Computed values

Q: What does DFT-r2SCAN give for an In atom (bonded to 5 O; 3.29 Å from the defect) at an O vacancy holding two H (charge 0; as two H on metals; the missing O was bonded to 1 In, 1 Ga and 1 Zn; nearest metals Zn at 2.6 Å, In at 2.6 Å, Ga at 2.7 Å, Zn at 2.9 Å and Zn at 3.2 Å) in amorphous InGaZnO4 of low density (5.53 g/cm³) (remark: such values missed their lab check, which had only other elements; a learned potential made the glass)?
A: The C_Q(¹¹⁵In) is 252 MHz and the ηQ is 0.58.